DFT results

Nb(NMe2)5 adsorbed on bare Cu(111), molecularly adsorbed at 0.67 per nm² / r2SCAN+rVV10 / d_min(H_ads-Cu_surf): 2.30 Å / maximum adsorption-induced Nb–N bond length change: 0.018 Å / maximum adsorption-induced C–H bond length change: 0.017 Å / maximum adsorption-induced C–N bond length change: -0.015 Å
gas-phase reaction ZrH4 + NH3 → ZrH3(NH2) + H2 / PBE0-D3(BJ) / magnitude of the imaginary frequency at the transition state: 1249 1/cm / N···H separation in the TS structure for the bond undergoing scission: 1.313 Å / Zr···H separation in the TS structure for the bond undergoing scission: 1.989 Å / H-H distance of the forming bond at the TS: 1.067 Å / interatomic distance between zirconium and nitrogen in the transition state, for the bond that forms: 2.166 Å
pristine TiN(100), reaction pyridine → C5H4N* + H* (by C-H scission, on the surface's metal atoms), in-plane cell area 1.16 nm², pressure of the gas 10 Pa / transition-state theory on rev-vdW-DF2//r2SCAN+rVV10 (remark: this method missed its lab check on sticking probabilities; assumes that the H is carried off; its electronic state is in doubt) / log10(r_net / s⁻¹) per site at 150 °C, competing reactions neglected: -1.3 / log10(r_net / s⁻¹) per site at 250 °C, competing reactions neglected: -1.0 / log10(r_net / s⁻¹) per site at 350 °C, competing reactions neglected: -0.8 / log10(r_net / s⁻¹) per site at 450 °C, competing reactions neglected: -0.6
Si dangling bond (backed by two Si and one Ge) with N in place of the Si near the interface of HfO2/SiO2 on Si0.75Ge0.25(001) strained to Si, depth 0.5 Å in Si0.75Ge0.25 from interface 1, upper Si0.75Ge0.25(001)/SiO2 interface / DFT-r2SCAN (remark: one site in one model; shallow levels aren't counted) / sole stable charge state within the Si0.75Ge0.25 band gap: 0.00 e
4H-SiC(0001), with one H on each top Si atom, after replacing 1.0 H per nm² by F, 0.98 nm² supercell / r2SCAN+rVV10 (remark: from a provisional projection; on the hexagonally stacked one of this polytype's two terraces) / F-Si ICOHP (avg.), added F attached to 1 Si: -8.64 eV / mean fluorine–silicon bond order (ICOBI) for added fluorine bound to 1 Si: 0.65
uncharged 180° domain wall in an NbOI2-type monolayer of NbOBr2, at +2% strain along the metal-oxygen chain axis with the other axis held, started within a pair of chains, two walls per 2 cells / DFT-PBEsol (remark: not checked against measurements; the wall may be at a saddle, and functionals differ widely) / σDW (negative if stripe domains are more stable): 1.58 meV/Å / maximum polar displacement within a domain as a fraction of the single-domain value: 0.98
gas-phase reaction Al(CH3CH(CH2)CH3)Br2 → Al(CH3)Br2 + CH3CHCH2 / PBE0-D3(BJ) / absolute value of the TS imaginary frequency: 470 1/cm / C–C distance at the transition state (breaking bond): 2.14 Å / TS Al···C distance (bond cleavage): 1.986 Å / Al-C separation at the saddle point for the nascent bond: 2.093 Å
gaseous MoCpCl(CO)3⁺, doublet, cation of: tricarbonylchloro(cyclopentadienyl)molybdenum / ωB97X-D3(BJ) / ZPVE: 3.060 eV
boron interstitial at the coincident-site interface joining NiAl(110) to the Ta-terminated WC-type TaN(0001) face, solute coverage 1 atom per 1.51 nm², 13:20 coincidence cell, 16.1° rotation, TaN strained 1.5% and -0.6% / DFT-r2SCAN (remark: not checked against measurements; an idealized interface, with no sites tried inside the TaN) / segregation energy of the most favorable segregation site, with respect to an interstitial site in bulk NiAl (negative for binding): -3.33 eV
m-HfO2, substitutional Ir impurity at the Hf site, charge -1, atom: O with 3 Hf at 2.06 to 2.11 Å, 2.9 Å from the defect / DFT-r2SCAN / ground-state q_Bader(O): -1.29 e / change in O Bader charge relative to the perfect crystal: 0.06 e
InGaZnO4 (amorphous, quench rate = 3 K/ps), O atom (bonded to 2 In and 2 Zn; 2.97 Å from the defect) at an O vacancy holding one H (charge +1; as H on metal; the missing O was bonded to 3 In and 1 Zn; nearest metals Zn at 2.0 Å, In at 2.0 Å, In at 2.7 Å, In at 3.1 Å and Ga at 3.3 Å) / LAK on r2SCAN geometries (remark: such values missed their lab check; a learned potential made the glass; the sign means little, as η is near 1) / ¹⁷O quadrupole coupling C_Q (eQV_zz/h): 2.14 MHz
β-Si3N4, N vacancy next to a substitutional Ti impurity at the Si site, charge -3, spin 1, on the N site with 3 Si at a mean 1.74 Å, about Cs symmetry, nucleus: Si with 4 N at 1.66 to 1.76 Å, 3.3 Å from the atom with the most spin / r2SCAN on HSE06 geometries (remark: the ground state is unsure) / spin density integrated over the atom's Voronoi cell: 0.006 electrons
CH3NH(ads) → CH3(ads) + NH(ads) on Al3Ti(110) with Al termination / optB88-vdW//rev-vdW-DF2 (remark: not checked against measurements) / reaction energy relative to isolated adsorbed species, without coadsorbate interactions: -0.50 eV
H2PO4⁻ attack on a SiF3-OSiH3 cluster representing SiO2 with Si–O bond rupture in aqueous medium, associative pathway, 3 additional explicit waters, etchant concentration 1 mol/L / LC-ωPBE-D3(BJ)/SMD//B3LYP-D4 (remark: this method missed its lab check) / G(reactant complex) − G(separated reactants) at 25 °C: 24.4 kJ mol⁻¹ / G_rel of the 1st intermediate (adduct, T = 25 °C, referenced to separated reactants): -20.5 kJ mol⁻¹ / Gibbs free energy of TS2 (Si–O bond formation) relative to the separated reactants at 25 °C: -2.5 kJ mol⁻¹ / second-intermediate free energy referenced to the free reactants (adduct, 25 °C): -22.3 kJ mol⁻¹ / G_rel of the 3rd TS (2 H transfers, T = 25 °C, separated reactants as reference): -3.7 kJ mol⁻¹ / G_rel of the 3rd intermediate (adduct, T = 25 °C, zero at isolated reactants): -2.0 kJ mol⁻¹
oxidative reaction between the HO2⁻ ion and the Si–H bond of SiH(GeH3)F–H (model cluster for SiGe) in aqueous medium, explicit solvation by 3 extra waters, 1 molar etchant, oxidation in more than one elementary step / PBE0-D3(BJ)/SMD//B3LYP-D4 (remark: this method missed its lab check) / G(reactant complex) − G(separated reactants) at 25 °C: 22.3 kJ mol⁻¹ / free energy of the adduct intermediate relative to the isolated reactants at 25 °C: -33.3 kJ mol⁻¹ / G(TS2) − G(separated reactants) for H–O bond making, Si–H and O–O bond breaking and H transfer at 25 °C: 21.2 kJ mol⁻¹ / Gibbs free energy change from the separated reactants to the product complex at 25 °C: -455.6 kJ mol⁻¹
the gas-phase dissociation GeClI3⁻ → GeClI2 + I⁻ / ωB97M-V//ωB97X-D3(BJ) (remark: not checked against measurements) / E_diss at 0 K: 1.90 eV
amorphous SiO2 with 4.1 OH per nm², carrying the product of O-H* + RuCpEt(CO)2 → O-Ru(C5H5)(CO)2* + C2H6, reaction Ru(C5H5)(CO)2* + H2 → RuH(C5H5)(CO)2* + H* (with that H on an atom that held the fragment, and then RuC7H6O2 leaves to the gas), 1.45 nm² cell, gas at 10 Pa / transition-state theory on r2SCAN+rVV10 (remark: not checked against measurements; one patch of a glass that a learned potential made; the precursor's own reaction is doubtful; the slab has a lower form) / Arrhenius activation energy referenced to the adsorbed state at 250 °C: 1.15 eV / log₁₀ of the Arrhenius prefactor for the surface reaction starting from the adsorbed state, in s⁻¹, at 250 °C: 12.0 / log k (base 10, k in s⁻¹) for the surface reaction from the adsorbed state at 250 °C: 0.9 / log10 of the backward rate constant (s⁻¹) at 250 °C: -1.4 / Arrhenius activation energy of the gaseous product's desorption step, 250 °C: 0.80 eV / log10 of the prefactor of desorption of the gaseous product in s⁻¹ at 250 °C: 18.5
Co-terminated fluorite CoSi2(210) with a flat, clean surface, (1×1) surface cell / PBEsol + Boltzmann transport (remark: the same calculation in r2SCAN missed its lab check on pure metals) / diffuse scattering fraction 1 - p (0 for specular scattering): 0.770 / excess resistivity × film thickness per surface, thick-film limit, mean over current directions: 13.08 μΩ cm nm / Δρ·d per surface, thick-film limit, I ∥ [001]: 12.55 μΩ cm nm / Δρ·d per surface, thick-film limit, I ∥ [1-20]: 13.60 μΩ cm nm / non-specularity 1 − p of electron scattering, unrelaxed geometry (0 if specular): 0.729 / fully diffuse value of one surface's contribution to (ρ − ρ0)d in a thick film: 16.98 μΩ cm nm
CF3 on N/Rh(111) at an N precoverage of 4.0 atoms/nm², supercell area of 1.01 nm² / r2SCAN+rVV10//rev-vdW-DF2 (remark: the same calculation in rev-vdW-DF2 missed its lab check on clean surfaces; the slab's lower magnetic state isn't used) / E_form (ref. HF(g), CH4(g), H2(g)): 2.10 eV / change in E_ads with respect to the pristine surface (positive = less strongly bound): 0.10 eV
La2NiGa10 (I4/mmm, #139), r²SCAN geometry / LAK / Sharvin conductance per unit area through the (001) plane: 0.128 ×10¹⁵ S/m² / Sharvin conductance per unit area through the (100) plane: 0.288 ×10¹⁵ S/m² / Sharvin conductance per unit area through the (110) plane: 0.269 ×10¹⁵ S/m² / Sharvin conductance per unit area through the (101) plane: 0.286 ×10¹⁵ S/m² / Sharvin conductance per unit area through the (111) plane: 0.268 ×10¹⁵ S/m²
a single W adatom on W(110) with Bi in a quarter of its top layer / DFT-PBEsol (remark: not checked against measurements; the adatom is metastable, as it's lower once it enters or rearranges the surface; it may sink or react before it hops; the added element's arrangement is assumed) / exchange-mechanism migration barrier of the adatom at the surface: 0.770 eV
clean Cu(111) vs. amorphous SiO2 with 4.1 OH/nm², initial uptake of AlCl3 after the inhibitor butanethiol (100 Pa; a layer with a one-molecule gap in each cell wherever it stays), precursor supplied at 10 Pa / transition-state theory on r2SCAN+rVV10 (no better than guessing on published processes) (remark: this method missed its lab check on sticking probabilities; first steps on ideal surfaces, not a film's selectivity; one patch of a glass that a learned potential made; the limits are for a further step that takes 1 s or no time; the reference surface relaxed to a lower form; the slab has a lower form; this approach missed its lab check on selectivity; uptake on Cu(111) is rough; uptake on SiO2 may be too high) / lower limit of the common logarithm of the Cu(111)-to-SiO2 uptake-rate ratio at 150 °C: -5.2 / lower limit of the common logarithm of the Cu(111)-to-SiO2 uptake-rate ratio at 250 °C: -7.3 / upper limit of log10 of the uptake rate on Cu(111) over that on SiO2 at 150 °C: -2.1 / upper limit of log10 of the uptake rate on Cu(111) over that on SiO2 at 250 °C: -2.5
reaction Ru(cymene)(tmm)(g) + 14 NH3(g) → Ru(s) + 14 HCN(g) + 24 H2(g), cymene: p-cymene, tmm: trimethylenemethane / CCSD(T) with measured sublimation enthalpies / change in enthalpy on reaction, ΔH, at 298 K: 24.14 eV
H-covered In0.5Ga0.5P(001)-2×2, reaction PH3(g) + H* → PH2* + H2(g) (exchange with a surface group; the molecule's H atom bonds to the surface group's H atom, and the rest of the molecule stays on the surface) at a surface P atom, one H on each dimer, 1.28 nm² cell / rev-vdW-DF2//r2SCAN+rVV10 (remark: not checked against measurements; one random arrangement of the alloy) / energy of adsorption before reaction, with negative values for bound states: -0.33 eV / reaction energy from separated reactants to separated products: 0.43 eV / energy of the adsorbed products relative to the separated reactants, before desorption: 0.39 eV / energy cost of desorbing the gaseous product from the surface: 0.05 eV
isolated neutral He–Ni diatomic system, lowest state found, E(AB) − E(A) − E(B) / scalar-relativistic LDA (remark: not checked against measurements) / V(r = 1.2 Å): 1.066 eV / V(r = 1.3 Å): 0.294 eV / V(r = 1.4 Å): -0.018 eV / V(r = 1.5 Å): -0.091 eV / V(r = 1.6 Å): -0.023 eV / V(r = 1.8 Å): 0.067 eV
β-Ga2O3 (C2/m, #12), substitutional Zn impurity at the Ga site, charge +1, spin 1, on the Ga site with 4 O at a mean 1.84 Å, about Cs symmetry, nucleus: Zn with 4 O at 1.85 to 2.01 Å, part of the defect, 2.01 Å from the atom with the most spin / DFT-HSE06 / eQV_zz/h (⁶⁷Zn): -32.7 MHz / electric field gradient asymmetry parameter: 0.35 / spin density integrated over the atom's Voronoi cell: 0.006 electrons / PAW-sphere s spin population of the atom: -0.006 electrons / p contribution to the site's PAW-sphere spin magnetisation: -0.010 electrons / d-projected spin magnetization within the atom's PAW sphere: 0.021 electrons
amorphous InGaZnO_x (In/Ga/Zn molar ratio 4/1/1), O atom (bonded to 4 In; 2.38 Å from the defect) at an O vacancy (charge +2; the missing O was bonded to 4 In; nearest metals In at 2.2 Å, In at 2.2 Å, In at 2.7 Å, In at 3.4 Å and In at 3.7 Å) / LAK on r2SCAN geometries (remark: such values missed their lab check; a learned potential made the glass; includes a lasting rearrangement of the glass) / ¹⁷O quadrupole coupling C_Q (eQV_zz/h): -2.91 MHz
first intermediate in the aqueous cleavage of the Si-Si bond of SiHF2-SiH3 (a cluster model of silicon) by F⁻, 3 further explicit waters, etchant at 1 mol/L, associative path; at this point: adduct / B3LYP-D4/C-PCM / Si–Si distance to the leaving group: 2.355 Å
corundum (Al2O3), H at an interstitial site next to a substitutional F impurity at the O site, charge +1, spin 1/2, about C1 symmetry, nucleus: O with 4 Al at 1.84 to 1.99 Å and 1 H at 2.04 Å, 2.04 Å from the atom with the most spin / DFT-HSE06 (remark: this charge is never the stable one) / smallest-magnitude principal value of the ¹⁷O hyperfine tensor: -31.9 MHz / ¹⁷O principal hyperfine coupling constant (middle by magnitude): -32.0 MHz / oxygen-17 hyperfine interaction tensor eigenvalue farthest from zero: -60.3 MHz / core spin-polarisation contribution to A_iso(¹⁷O): 6.98 MHz
CdTe (F-43m, #216), 1/6[11-2](111) slip, glide-set plane, stretched 3% along the slip-plane normal, with the work term of that constant normal stress included in the energy / PBEsol on r2SCAN geometries (remark: not checked against measurements) / unstable stacking fault energy γ_usf with relaxation only normal to the slip plane: 471 mJ/m² / generalized stacking fault energy (GSFE) at the end of the slip path, relaxed only normal to the fault plane: 11.7 mJ/m²
amorphous MoO3 slab with a surface OH density of 4.1 per nm², modeling the native oxide on molybdenum, reaction O-H* + MoOF4 → O-MoOF3* + HF, in-plane cell area 1.46 nm², pressure of the gas 10 Pa / transition-state theory on HSE06-D3(BJ)//r2SCAN+rVV10 (remark: r2SCAN+rVV10 missed its lab check on sticking probabilities; a lower path may exist; from a constrained structure, not a true saddle; one patch of a glass that a learned potential made; with estimated vibrations) / Arrhenius activation energy referenced to the adsorbed state at 250 °C: 0.69 eV / log k (base 10, k in s⁻¹) for the surface reaction from the adsorbed state at 250 °C: 6.3 / log10 of the reaction probability per surface collision at 250 °C: -4.7
surface-hydroxylated m-ZrO2(-111) (4.5 OH_br/nm²), N atom (in C9H24HfN3; bonded to 2 C and Hf, and to Zr of the surface; one of 2 alike) of the adsorbed product of the step O-H* + Hf(NEtMe)4 → O-Hf(NEtMe)3* + HNEtMe, θ = 0.75 nm⁻² / r2SCAN ΔSCF on r2SCAN+rVV10 geometries (remark: not checked against measurements; the product may have lower forms) / EB(N 1s) − EB(N 1s of N bonded to 2 C and one Hf in gaseous TEMAH): -0.25 eV / initial-state contribution to the N 1s core-level shift relative to N bonded to 2 C and Hf in gas-phase Hf(NEtMe)4: 0.79 eV / screening contribution to the N 1s binding energy shift with respect to N bound to 2 C and Hf in gaseous TEMAH: -1.04 eV